* In2SeS (space group R3m): PBE+D3(BJ) volume 28 Å³/atom
* ZrTiNbN3 (space group Imm2), neutral N vacancy (site 1 of 3), 30-atom cell, from the pure elements: GGA-PBEsol formation energy 2.7 eV
* CaZrCo4Si4 (space group C2/m), neutral Si-on-Co antisite (site 1 of 2), 30-atom cell: r²SCAN density of states within about 0.4 eV of the Fermi level 0.500 states/eV per atom
* Ta3CN2 (space group Imm2): GGA-PBE density of states within about 0.4 eV of the Fermi level 0.230 states/eV per atom
* InGaSSe (space group R3m): PBE+D3(BJ) formation energy -0.6 eV/atom
* LiF (lithium fluoride), (110) slab, 10.1 Å thin film: PBE+D3(BJ) ionization potential 7.1 eV [experiment: LiF (Fm-3m): ionisation energy = 12 eV (approximate value, top of F 2p valence band)]
* AlCu2InO4 (space group P-3m1), (11-20) surface, 6.2 Å film: HSEsol electron affinity 3.9 eV
* ordered Zr0.5Ti0.5B2 (space group Immm): GGA-PBE volume 9 Å³/atom